Simulation summary

compound  symmetry  case  theory  remark  substitution energy [eV]
BaAlBO3F2  P-62c  As substituting for O, 1 in 18  DFT (PBEsol)  -  8.30
WNiAl2  Fm-3m  Cu substituting for Ni, 1 in 8  DFT (PBEsol)  -  0.57
ordered LaSe0.5S0.5  P4/mmm  Cl_S, substitution level 1/8  r2SCAN meta-GGA  -  1.09
scheelite ScVO4  -  Zn_Sc, substitution level 1/10  HSE06 hybrid DFT  -  9.06
Ag7Cu2 intermetallic  P-3m1  Pb_Ag (site 2 of 4), substitution level 1/28  PET-MAD-S 1.6 (machine-learned potential)  -  0.61
wurtzite-stannite Cu2HgSiS4  -  Au_Hg, substitution level 1/4  PBEsol+D3  -  0.84
Hf5Si3 (hafnium silicide)  P-31m  Ba_Hf (15-fold site), substitution level 1/30  r2SCAN+SOC  doubtful: it includes the strain energy of another functional's geometry  3.97
CuAlSeTe  Cc  S_Te, substitution level 1/10  HSE06 hybrid DFT  doubtful: it includes the strain energy of another functional's geometry  -0.74
Sr2AgGa3Al4 intermetallic  P-4m2  Cd_Ag, substitution level 1/4  DFT-LDA  doubtful: it includes the strain energy of another functional's geometry  0.23
FeRh3Al2 intermetallic  P4/mmm  Mn_Fe, substitution level 1/4  DFT (PBEsol)  -  -0.23
chalcopyrite CuBSe2  -  Ir_Cu, substitution level 1/8  r2SCAN meta-GGA  -  2.55
Ba2Zn6Sn3 intermetallic  P31m  La_Ba, substitution level 1/6  r2SCAN+SOC  doubtful: it includes the strain energy of another functional's geometry  -0.40
PdNi2B (palladium nickel boride)  Cmcm  C_B, substitution level 1/6  vdW-DF-cx  doubtful: it includes the strain energy of another functional's geometry  1.87
Pt5AgSi (platinum silver silicide)  P4/mmm  As_Si, substitution level 1/4  DFT (PBEsol)  -  1.53
ordered InP0.5As0.25Sb0.25  Pmm2  Ge_P (site 3 of 3), substitution level 1/8  vdW-DF2  doubtful: it includes the strain energy of another functional's geometry  0.86
BiSb2GaTe6  P1  Se_Te (site 2 of 6), substitution level 1/18  SevenNet-l3i5 (machine-learned potential)  doubtful: it includes the strain energy of another functional's geometry  -0.46
Mg4IrPtAl2 intermetallic  P-6m2  Pd_Pt, substitution level 1/4  r2SCAN meta-GGA  -  1.01
NbRh  P4/mmm  Mn substituting for Nb, 1 in 16  N12  doubtful: it includes the strain energy of another functional's geometry  0.23
La3Au2Ag3 intermetallic  P31m  Pd_Au, substitution level 1/6  r2SCAN+SOC  doubtful: it includes the strain energy of another functional's geometry  0.06
La8P3NS3  R-3m  Se_S, substitution level 1/6  DFT (PBEsol)  -  0.47
chalcopyrite MgSiAs2  I-42d  In substituting for Si, 1 in 16  r2SCAN meta-GGA  -  0.76
Pd5ZnBi  P4/mmm  P substituting for Bi, 1 in 4  mBEEF  -  -0.02
Ta2Si  I4/mcm  Mg substituting for Ta, 1 in 16  PET-OMAD-S (machine-learned potential)  -  1.29
MgNbGa2 intermetallic  P4/mmm  Al_Mg, substitution level 1/8  DFT (PBEsol)  -  -0.15